Computed values

rev-vdW-DF2 predicts that COH* → OH* + C* on Ru(0001) (remark: not checked against measurements) has an energy of reaction with all species adsorbed separately of -0.27 eV.
DD-r2SCAN predicts that V_C–V_C in 3C-carborundum (F4̄3m) (lowest-energy configuration for each charge state) (remark: not checked against measurements) has an algebraically smallest eigenvalue of Pij, the elastic dipole tensor, in the +2 charge state with EF at the valence-band edge (positive if the crystal expands) of -19.9 eV, an intermediate principal component of the defect elastic dipole in charge state +2, Fermi energy at the valence-band maximum, positive for a defect that expands the host of -8.3 eV and a highest elastic dipole principal value for the defect with charge +2, Fermi level at the top of the valence band (expansion positive) of 18.7 eV.
r²SCAN predicts that the 20 O atoms (those within 4 Å of the defect) at an O vacancy holding one H (charge +1; as H on metal; the missing O was bonded to 2 Ga and 1 Zn; nearest metals Ga at 1.8 Å, Ga at 2.0 Å, Zn at 2.7 Å, Zn at 2.9 Å and Zn at 3.2 Å) in non-crystalline InGaZnO₄ formed by cooling at 3 kelvin per picosecond (remark: not checked against measurements; a learned potential made the glass; without the cell's charged background, about 0.2 eV higher per unit of positive charge) has an average defect-induced change in the initial-state O 1s binding energy of the same atoms of 0.06 eV.
DD-RSH-CAM gives In on Si's site in Si2ON2 (Cmc21) a d_min(In–O), q = +3 of 1.98 angstrom, a displacement of In from the lattice site in charge state +3 of 2.19 angstrom, a d_min(In–O), q = +1 of 1.90 angstrom, a displacement of In from the lattice site in charge state +1 of 0.33 angstrom, a d_min(In–O), q = 0 of 1.92 angstrom and a displacement of In from the lattice site in charge state 0 of 0.34 angstrom.
HSE06 + transition-state theory with r2SCAN prefactors predicts that V_O in amorphous In-Ga-Zn-O (In:Ga:Zn = 1:4:1 at. ratio) (realization no. 8 of the 174-atom cell) (remark: a learned potential made the glass; not checked against measurements) has a log10 of the defect diffusion coefficient in cm²/s for charge state +2 at 100 °C of -18.5, a log10 of the defect diffusion coefficient in cm²/s for charge state +2 at 200 °C of -14.9, a log10 of the defect diffusion coefficient in cm²/s for charge state +2 at 300 °C of -12.5 and a log10 of the defect diffusion coefficient in cm²/s for charge state +2 at 400 °C of -10.8.
transition-state theory with Eckart tunneling on r2SCAN-D4//ωB97X-D3(BJ) predicts that the gas-phase abstraction RhCl3 + SiH3 → RhCl2 + SiH3Cl (remark: not checked against measurements; in ωB97M-V at 300 °C it's limited by collisions, so only an upper bound; a ground state's spin is unsure; needs a change of spin, so may be far slower; overstated, as the saddle lies below the reactants) has a log10 of the doublet-path HPL rate coefficient (cm³/molecule/s) at 100 °C of -9.4, a log10 of the doublet-path HPL rate coefficient (cm³/molecule/s) at 200 °C of -9.3, a log10 of the doublet-path HPL rate coefficient (cm³/molecule/s) at 300 °C of -9.3 and a log10 of the doublet-path HPL rate coefficient (cm³/molecule/s) at 400 °C of -9.2.
r2SCAN+rVV10 gives a freestanding (110)-oriented monoclinic ZrO₂ (P21/c) thin film with a thickness of 8 cation layers (3 HCl adsorbed on each surface per 39 Å² cell) (remark: not checked against measurements; sensitive to the arrangement of H) a magnitude of the vacuum potential step across the slab of 0.00 eV and a change in ionization potential relative to the bare film (from the bulk VBM, averaged over both surfaces) of 2.76 eV.
ωB97M-V//r2SCAN+rVV10 predicts that the reaction N-H* + B2H6 → N-B2H5* + H2 (first ligand exchange) on β-Si₃N₄(0001) with 6.0 surface NH₂ and 6.0 surface NH species per square nanometre (1.50 nm² surface cell) (remark: r2SCAN+rVV10 missed its lab check on barriers; a higher saddle may lie on the way; other bonds change too; the saddle covers only a later part of the step) has a forward barrier from the beginning of the reaction path of 1.76 eV, a transition-state energy relative to the separated reactants of 1.01 eV and a barrier for the back reaction of the adsorbed products of 1.72 eV.
scalar-relativistic CCSD(T) predicts that the isolated neutral Fe–Ge diatomic system (energies in the center-of-mass system, classical scattering by the repulsive branch of the lowest state identified) (remark: not checked against measurements; a point of its curve is missing; less sure, as one determinant describes the pair poorly) has a transport cross section at 100 eV of 3.61 Å² and a transport cross section at 300 eV of 2.26 Å².
rev-vdW-DF2 gives solid Ti(C17H29)(C7H7) (C17H29 has SMILES CC(C)c1c[c-](C(C)C)c(C(C)C)c1C(C)C, C7H7 has SMILES C1=CC=C[CH-]C=C1) (molecular crystal, space group P21/c, 4 formula units per primitive cell, hypothetical packing copied from the Zr analogue) an average Ti-C bond distance of 2.279 angstrom, a min. intermol. H-H dist. of 2.05 angstrom, a smallest intermolecular C–H separation of 2.66 angstrom and a min. intermol. C-C dist. of 3.54 angstrom.
DD-PBE0 on HSE06 geometries predicts that a N_Al center in aluminium nitride (AlN) (charge -3, spin 1/2, about C1 symmetry, nucleus: Al with 4 N at 1.81 to 1.90 Å, 2.33 Å from the atom with the most spin) (remark: the isotropic part lacks core polarization) has an isotropic ²⁷Al HFCC of 4.99 MHz and a ²⁷Al anisotropic hyperfine constant b (A∥ = a + 2b) of 2.13 MHz.
RPBE-D3//r2SCAN+rVV10 predicts that NEtMe2 adsorbed on hydroxylated α-Al2O3(0001), with 15.3 bridging OH per nm² (coverage 0.73 × 10¹⁴ cm⁻², molecular state) (remark: not checked against measurements) has a binding energy to the surface (negative if bound) of -0.74 eV.
ωB97M(2)//PBE0-D3(BJ) predicts that the gas-phase reaction [Cu(Me-amd)]2 → 2 Cu(Me-amd) (Me-amd: N,N'-dimethylacetamidinato) (remark: not checked against measurements) has a 298 K dissociation enthalpy of 447.9 kJ mol⁻¹.
GGA-PBEsol gives phosphorus- and nitrogen-doped TiO₂ of the α-PbO₂ type (1 P in place of titanium and 1 N in place of oxygen in 8 formula units) (most stable of the configurations tested, unstressed) (remark: the same calculation in r2SCAN+rVV10 missed its lab check; these methods wrongly put other TiO2 phases below rutile; the α-PbO2-type cell's phonons weren't tested) an energy relative to rutile of 31.7 meV per formula unit.
optB88-vdW//rev-vdW-DF2 gives the loss of one F atom from adsorbed AlHF₂ to the Al/Co-terminated CoAl(110) surface, leaving AlHF* and F* (remark: the same calculation in rev-vdW-DF2 missed its lab check) an energy barrier for the surface reaction from the adsorbed initial state of 0.73 eV and an apparent activation energy relative to the gas-phase reactant of -1.87 eV.
optB88-vdW on rev-vdW-DF2 geometries gives an ordered monolayer of the phosphonic acid C8H19O3P (R-PO(OH)2 → RPO3* + H2, R = octyl) on adsorbate-free Cu(100) surface (packing density 3.94 molecules/nm², 1 per supercell) (remark: this kind of calculation missed its lab check; such changes were mostly too negative; noisy by about 0.05 eV) a coating-induced work function change of 0.00 eV.
HSE06 + Boltzmann transport with a constant mean free path gives Cs (Fm-3m) (r2SCAN structure) (remark: the same calculation in r2SCAN missed its lab check) a 295 K Hall concentration (unsigned, from the mean Hall coefficient) of 0.842 ×10²² cm⁻³ and a Hall mobility per nanometre of carrier mean free path (T = 295 K) of 2.34 cm²/(V s).
r2SCAN+rVV10 gives the reaction Cl* + H* → HCl(g) (recombinative desorption) with one atom from each of two neighbouring top atoms that aren't dimerised (SiH-Cl and SiH-H) on 2×1-reconstructed Si(001), otherwise H-terminated (2.36 nm² surface cell) a zero-point correction to the activation barrier of -0.09 eV and a change in zero-point energy on reaction to the separated products of -0.07 eV.
transition-state theory on rev-vdW-DF2//r2SCAN+rVV10 predicts that the reaction Ru(CO)3(tmm·H)* + H2 → RuH(CO)3* + tmm·H2 on amorphous SiO2 with 4.1 OH per nm², carrying the product of O-H* + Ru(tmm)(CO)3 → O-Ru(CO)3(tmm·H)* (1.45 nm² cell, gas at 10 Pa) (remark: not checked against measurements; one patch of a glass that a learned potential made; the slab has a lower form) has a log10 of the site-normalized net reaction rate in s⁻¹ at 150 °C, with competing channels neglected of -10.2, a log10 of the site-normalized net reaction rate in s⁻¹ at 250 °C, with competing channels neglected of -7.6, a log10 of the site-normalized net reaction rate in s⁻¹ at 350 °C, with competing channels neglected of -5.8 and a log10 of the site-normalized net reaction rate in s⁻¹ at 450 °C, with competing channels neglected of -4.5.
ωB97M-V/SMD//B3LYP-D4 predicts that the aqueous cleavage of the Si-O bond of Si(OH)2-O in the ring Si(OH)2O(Si(OH)2O)2 (a cluster model of strained SiO2) by acid hydrolysis with H3O⁺ (microsolvated by 3 extra waters, 1 mol/L etchant, associative route) (remark: this method missed its lab check; probably too high, as the hydronium must stay beside the bond) has a complexation free energy at 25 °C (reactant complex minus separated reactants) of 24.9 kJ mol⁻¹, a relative Gibbs energy of TS1 (Si-O formation, 25 °C, separated reactants taken as zero) of 73.0 kJ mol⁻¹, a relative Gibbs energy of intermediate 1 (adduct, 25 °C, separated reactants = 0) of 63.6 kJ mol⁻¹, a G_rel of the 2nd TS (H transfer, 25 °C, reference: reactants at infinite separation) of 85.0 kJ mol⁻¹, a Gibbs free energy change from the separated reactants to the second intermediate, an adduct, at 25 °C of 84.4 kJ mol⁻¹ and a ΔG‡ for Si-O cleavage with H transfer via TS3 measured from the separated reactants at 25 °C of 88.4 kJ mol⁻¹.
ωB97M-V//ωB97X-D3(BJ) predicts that the gas-phase dissociation C2F3Cl → C2F3 + Cl (parent molecule: chlorotrifluoroethylene) (remark: not checked against measurements) has a D_0 of 4.22 eV.
r2SCAN ΔSCF on r2SCAN+rVV10 geometries gives a surface Ir atom (bonded to 2 H and 9 Ir; 0.1 Å above the adsorbate-free surface's top heavy atom) beside reacted H2 (split into 2 × H (on Ir)) on bare Ir(111) slab (areal coverage of 0.98 per square nanometer) (remark: other products may be lower) a binding energy of the Ir 4f7/2 photoemission line (zero at the Fermi level, calibrated using one measured line) of 60.34 eV, a binding energy offset of the iridium 4f7/2 photoemission peak from the substrate's own peak of -0.47 eV, an initial-state term of ΔEB(Ir 4f7/2) relative to the substrate line of -0.49 eV and an Ir 4f7/2 core-level shift from the substrate line (final-state part only) of 0.02 eV.
transition-state theory on CCSD(T)//PBE0-D3(BJ) predicts that the gas-phase reaction Ca(OiPr)2 → Ca(OH)(OiPr) + propene (remark: not checked against measurements) has a log10 of the high-pressure-limit rate constant in s⁻¹ at 200 °C of -16.6, a log10 of the high-pressure-limit rate constant in s⁻¹ at 300 °C of -11.4 and a log10 of the high-pressure-limit rate constant in s⁻¹ at 400 °C of -7.7.
HSE06 (partly with r2SCAN force constants) + T-matrix and Boltzmann transport gives a Sr_In center in c-diindium trioxide (In(S₆) site, q = -1, without phonon-carrier scattering, n_def = 1e20 cm⁻³) (remark: the same calculation in r2SCAN missed its lab check on dopants that give free carriers; the defect's scattering is probably a little low) a κL reduction at 300 K of 7.6 % and a defect-induced thermal resistivity at 300 K of 6.5 m K/kW.